Computed values

Q: What does ωB97M-V/SMD//B3LYP-D4 give for the intermediate in the aqueous oxidation of the Si-Ge bond of Si(GeH3)2(OH)-GeH3 (a cluster model of SiGe) by H2O2 with HF (3 further explicit waters, etchant at 1 mol/L, its parts already together, multistep oxidation; at this point: adduct)?
A: The Si-Ge Wiberg bond order (bond to the leaving group) is 0.96, the intrinsic atomic orbital charge on the central Si is 0.56 e and the intrinsic atomic orbital charge on the leaving Ge is 0.23 e.

Task: estimate the ωB97M-V/SMD//B3LYP-D4 result for the first intermediate in Si–Ge bond rupture by aqueous NH2O⁻ attack on a Si(OH)3–GeH3 cluster representing SiGe (3 further explicit waters, etchant at 1 mol/L, associative path; at this point: adduct).
Answer: Si-Ge Wiberg bond order (bond to the leaving group) 0.81, intrinsic atomic orbital charge on the central Si 1.56 e and intrinsic atomic orbital charge on the leaving Ge 0.07 e

Task: estimate the ωB97M-V/SMD//B3LYP-D4 result for TS1 for aqueous HO2⁻ oxidation of the Si-Ge bond in the SiGe cluster Si(GeH3)(OH)2-GeH3 (6 further explicit waters, etchant at 1 mol/L, multistep oxidation; at this point: Si-O forms).
Answer: Si-Ge Wiberg bond order (bond to the leaving group) 0.89, intrinsic atomic orbital charge on the central Si 1.16 e, intrinsic atomic orbital charge on the leaving Ge 0.16 e and Si-O Wiberg bond order (forming bond) 0.22